Simulation summary

EAM (force field) gives monoclinic Fe₂Co₄Pd₃Pt₃ in Cm a θ_D from the mean sound velocity of 306.9 K. HSE06 hybrid DFT predicts that monoclinic Cd₃Zn₂Te₄Se in Cm has a θ_D from the mean sound velocity of 190.4 K. DFT (PBEsol) predicts that cubic ZrSc₃Co₈Al₄ in Pm3̄m has a θ_D from the mean sound velocity of 476.8 K. DFT (PBEsol) gives trigonal LiLuTe₂ in P3̄m1 a θ_D from the mean sound velocity of 215.1 K. DFT (PBEsol) gives TaMoN2 in P2 a θ_D from the mean sound velocity of 618.8 K. PET-OMat-S (machine-learned potential) predicts that orthorhombic Mg₄SnSe₅ in Imm2 has a θ_D from the mean sound velocity of 141.2 K. DFT (PBEsol) gives Na3GaI4 in I4/mmm a θ_D from the mean sound velocity of 155.4 K. MACE-MPA-0 (machine-learned potential) gives monoclinic Fe₄RuCo₄Ni in Pm a θ_D from the mean sound velocity of 402.7 K. SOGGA predicts that monoclinic KRhSeS in C2/m has a θ_D from the mean sound velocity of 310.5 K. DFT (PBEsol) gives tetragonal VFeGa in I4mm a θ_D from the mean sound velocity of 486.3 K. PET-OMat-S (machine-learned potential) gives monoclinic Fe₃In₄ in C2/m a θ_D from the mean sound velocity of 272.7 K. r2SCAN meta-GGA gives monoclinic Sc₆N₅ in C2/m a θ_D from the mean sound velocity of 818.0 K. DFT (PBEsol) predicts that monoclinic Sc₆As₂S in C2/m has a θ_D from the mean sound velocity of 430.2 K. r2SCAN meta-GGA predicts that orthorhombic LaScZrPt₂ in F222 has a θ_D from the mean sound velocity of 200.9 K. PET-OMAD-S (machine-learned potential) predicts that monoclinic MgPb₇S₈ in C2/m has a θ_D from the mean sound velocity of 215.6 K. SG4 gives cubic BaSrCoVO₆ in F4̄3m a θ_D from the mean sound velocity of 599.4 K. DFT (PBEsol) predicts that orthorhombic CaLa₂Pd in Pnma has a θ_D from the mean sound velocity of 163.7 K. MACE-MPA-0 (machine-learned potential) predicts that tetragonal CaZnSiGeN₄ in I4̄ has a θ_D from the mean sound velocity of 554.0 K. PET-OMat-S (machine-learned potential) gives monoclinic Sc₂Pt₇RhIn₆ in Pm a θ_D from the mean sound velocity of 152.7 K. MACE-MPA-0 (machine-learned potential) gives monoclinic Ca₂MgTl₄Al₂ in C2/m a θ_D from the mean sound velocity of 143.4 K. DFT (PBEsol) predicts that Cs4HgP2 in R-3m has a θ_D from the mean sound velocity of 115.3 K. DFT (PBEsol) gives orthorhombic MgZnSe₂ in Pmn2₁ a θ_D from the mean sound velocity of 252.1 K. PET-OMat-S (machine-learned potential) predicts that orthorhombic Cs₂MgSn in Cmcm has a θ_D from the mean sound velocity of 103.4 K. PET-MAD-S 1.6 (machine-learned potential) predicts that monoclinic Al₂PN in Cm has a θ_D from the mean sound velocity of 694.8 K. r2SCAN meta-GGA predicts that Pd4Cu in Fmmm has a θ_D from the mean sound velocity of 274.4 K. DFT (PBEsol) gives Co3Cu2Al8 in Cmmm a θ_D from the mean sound velocity of 541.2 K. r2SCAN meta-GGA gives cubic Sr₄Ag₃AuBi₄ in P4̄3m a θ_D from the mean sound velocity of 166.2 K. DFT (PBEsol) gives WPt2Ni in I4/mmm a θ_D from the mean sound velocity of 362.6 K. DFT (PBEsol) gives orthorhombic Rh₂Pt in Pnma a θ_D from the mean sound velocity of 419.1 K. r2SCAN meta-GGA predicts that orthorhombic CuAl₂AsSe₂ in F222 has a θ_D from the mean sound velocity of 333.2 K, a c11 of 131.8 GPa, a c12 of 33.21 GPa, a c13 of 57.30 GPa, a c33 of 101.0 GPa and a c44 of 43.74 GPa. PET-OMAD-S (machine-learned potential) gives tetragonal ZrTi₂Si₂ in P4/mbm a θ_D from the mean sound velocity of 564.7 K. SevenNet-l3i5 (machine-learned potential) predicts that tetragonal CdBeZnHgTe₄ in I4̄ has a θ_D from the mean sound velocity of 175.1 K.